compound & case & functional & remark & result \\
\hline
interstitial O in amorphous In-Ga oxide (In:Ga = 1:2) & mean over sites & HISS + transition-state theory with r2SCAN prefactors & a learned potential made the glass; not checked against measurements; it may sooner change its charge at some sites; a lower hop is often missed & log10 of the excess oxide-ion jump frequency per second via the lowest-barrier path, q = -2, at 100 °C -2.3; log10 of the excess oxide-ion jump frequency per second via the lowest-barrier path, q = -2, at 250 °C 2.2; log10 of the excess oxide-ion jump frequency per second via the lowest-barrier path, q = -2, at 400 °C 4.7 \\
an O vacancy holding one H in amorphous In-Si oxide (In:Si = 14:1) & mean over sites & HSE06 (relaxed in HSE06) + transition-state theory with r2SCAN prefactors & a learned potential made the glass; not checked against measurements; in r2SCAN it would probably ionise first at some sites & log10 k_hop(100 °C) in s⁻¹, minimum-Ea H migration between metal cations, defect charge +1 -7.3; log10 k_hop(250 °C) in s⁻¹, minimum-Ea H migration between metal cations, defect charge +1 -1.5; log10 k_hop(400 °C) in s⁻¹, minimum-Ea H migration between metal cations, defect charge +1 1.7 \\